Simulation summary

antipolar Pbca Hf₀.₅Zr₀.₅O₂ (211) slab in vacuum (5 cation layers), indexed on a 10.0 × 5.2 × 5.1 Å cell, Hf and Zr in alternate planes, with 8 H2O taken up on each face per 90 Å² cell
functional: r2SCAN on r2SCAN+rVV10 geometries
remark: not checked against measurements; some molecules are loosely bound and turn easily; sensitive to the arrangement of H
magnitude of the difference between its faces' vacuum levels: 0.42 eV

free-standing slab model of the (010) surface of polar orthorhombic Pmn2_1 HfO₂ containing 6 cation layers, indexed on a 3.4 × 5.1 × 3.8 Å cell, with 2 H2O taken up on each face per 26 Å² cell
functional: HSE06 on r2SCAN+rVV10 geometries
remark: not checked against measurements; sensitive to the arrangement of H
magnitude of the difference between its faces' vacuum levels: 0.01 eV
change in ionisation energy from the bare film (from the bulk band edge, mean of both faces): -2.03 eV